First-principles data

Calculations on a surface Ru atom (bonded to 9 Ru, and to O of the adsorbate; 0.1 Å above the adsorbate-free surface's top heavy atom; one of 3 alike) beside intact adsorbed Hf(OiPr)4 on pristine ruthenium (0001) substrate (at a coverage of 0.63/nm²) with r2SCAN+rVV10 yield a shortest Ru-Ru bond distance of 2.63 Å, a maximum Ru–Ru bond length of 2.75 Å and a substrate–adsorbate bond distance d(Ru–O) of 2.16 Å.